Q: What does harmonic transition-state theory on r2SCAN+rVV10//rev-vdW-DF2 give for the reaction Rh(CH2CHCHCH2)(Cp)* + H* → Rh(CH2CHCHCH2)* + CpH* on Rh(211) (remark: the same calculation in rev-vdW-DF2 missed its lab check on barriers; the path may rise further; only an estimate, as no saddle converged; the slab's lower magnetic state isn't used)?
A: The 200 °C forward rate constant per site at unit coverages, log10(k/s⁻¹) is -8.2, the 300 °C forward rate constant per site at unit coverages, log10(k/s⁻¹) is -4.5, the 400 °C forward rate constant per site at unit coverages, log10(k/s⁻¹) is -1.8 and the log₁₀(k_−1/s⁻¹), reverse step, per site with θ = 1 for each reacting adsorbate, T = 300 °C is -9.8.

Task: estimate the harmonic transition-state theory on optB88-vdW//rev-vdW-DF2 result for the reaction CHOH* → HCO* + H* on Ru(0001) (remark: the same calculation in rev-vdW-DF2 missed its lab check on barriers).
Answer: decadic logarithm of the forward rate coefficient in s⁻¹ at 200 °C 7.1, decadic logarithm of the forward rate coefficient in s⁻¹ at 300 °C 8.2, decadic logarithm of the forward rate coefficient in s⁻¹ at 400 °C 9.0 and log₁₀(k_−1/s⁻¹), reverse step, per site with θ = 1 for each reacting adsorbate, T = 300 °C 1.8

Task: estimate the harmonic transition-state theory on RPBE//rev-vdW-DF2 result for the reaction Mo(CH2CHCH2)Cp(CO)2* + O* → Mo(CH2CHCH2)Cp(CO)* + CO2* on Mo(110).
Answer: 200 °C forward rate constant per site at unit coverages, log10(k/s⁻¹) -6.2, 300 °C forward rate constant per site at unit coverages, log10(k/s⁻¹) -2.8, 400 °C forward rate constant per site at unit coverages, log10(k/s⁻¹) -0.4 and log₁₀(k_−1/s⁻¹), reverse step, per site with θ = 1 for each reacting adsorbate, T = 300 °C 8.6

Task: estimate the harmonic transition-state theory on r2SCAN+rVV10//rev-vdW-DF2 result for Si2H6(ads) → SiH3SiH2(ads) + H(ads) on MoSi2(112) (tetragonal, Si termination, Mo precoverage 19.4 nm⁻²) (1.24 nm² cell) (remark: the same calculation in rev-vdW-DF2 missed its lab check on clean surfaces' barriers; the surface itself rearranges; the layer rearranges into a lower form than its reference; an adsorbed state may be short-lived; it may split as it lands; only an estimate, as no saddle converged).
Answer: decadic logarithm of the forward rate coefficient in s⁻¹ at 200 °C 12.6, decadic logarithm of the forward rate coefficient in s⁻¹ at 300 °C 12.7 and decadic logarithm of the forward rate coefficient in s⁻¹ at 400 °C 12.8

Q: What does harmonic transition-state theory on rev-vdW-DF2 give for cyclo[CH(SiCl2)CHCHCHCH]* → cyclo[CH(SiCl)CHCHCHCH]* + Cl* on the Sc/Si-terminated ScSi(010) surface (axes c < a < b) (remark: this method missed its lab check on barriers; the program warned about an electronic state; the saddle is mainly another motion than the bond's breaking; further bonds break past the saddle)?
A: The decadic logarithm of the forward rate coefficient in s⁻¹ at 200 °C is 8.2, the decadic logarithm of the forward rate coefficient in s⁻¹ at 300 °C is 8.9, the decadic logarithm of the forward rate coefficient in s⁻¹ at 400 °C is 9.4 and the log₁₀(k_−1/s⁻¹), reverse step, per site with θ = 1 for each reacting adsorbate, T = 300 °C is 10.7.

Task: estimate the harmonic transition-state theory on RPBE//rev-vdW-DF2 result for decomposition of adsorbed IrCl(CO) to adsorbed IrCl and adsorbed CO on the Ir(111) surface.
Answer: decadic logarithm of the forward rate coefficient in s⁻¹ at 200 °C 11.5, decadic logarithm of the forward rate coefficient in s⁻¹ at 300 °C 11.8, decadic logarithm of the forward rate coefficient in s⁻¹ at 400 °C 12.0 and log₁₀(k_−1/s⁻¹), reverse step, per site with θ = 1 for each reacting adsorbate, T = 300 °C 6.0

Q: What does harmonic transition-state theory on RPBE//rev-vdW-DF2 give for the reaction CH3C(CH2)C(CH3)CH3* → dmbd* + H* on Al-terminated RuAl(100) (dmbd: 2,3-dimethylbutadiene)?
A: The decadic logarithm of the forward rate coefficient in s⁻¹ at 200 °C is 0.6, the decadic logarithm of the forward rate coefficient in s⁻¹ at 300 °C is 2.7, the decadic logarithm of the forward rate coefficient in s⁻¹ at 400 °C is 4.2 and the log₁₀(k_−1/s⁻¹), reverse step, per site with θ = 1 for each reacting adsorbate, T = 300 °C is 1.2.

Q: What does harmonic transition-state theory on optB88-vdW//rev-vdW-DF2 give for the reaction SiCH3* → CH3* + Si* on Si-terminated C49-TiSi2(021) (axes a < c < b) (remark: the same calculation in rev-vdW-DF2 missed its lab check on barriers)?
A: The decadic logarithm of the forward rate coefficient in s⁻¹ at 200 °C is -3.3, the decadic logarithm of the forward rate coefficient in s⁻¹ at 300 °C is -0.5, the decadic logarithm of the forward rate coefficient in s⁻¹ at 400 °C is 1.5 and the log₁₀(k_−1/s⁻¹), reverse step, per site with θ = 1 for each reacting adsorbate, T = 300 °C is -0.6.